At the r2SCAN level, an O atom (bonded to 1 In, 1 Ga and 1 Zn; 3.38 Å from the defect) at interstitial H (charge -1; as a hydroxyl; nearest metals Ga at 2.4 Å, Zn at 2.5 Å, Zn at 2.9 Å, Zn at 2.9 Å and Ga at 3.1 Å) in amorphous InGaZnO4 (cooled at 3 K/ps) (remark: not checked against measurements; a learned potential made the glass; metals trap two of the electrons, and in HSE06 such forms are almost never as stable as charge +1; without the cell's charged background, about 0.2 eV higher per unit of positive charge; with the core hole its sign may differ) shows a ΔE_B(O 1s, initial state) with respect to the pristine-film O average of 0.04 eV and an initial-state O 1s core-level binding energy shift relative to the same atom in the defect-free structure of 0.19 eV.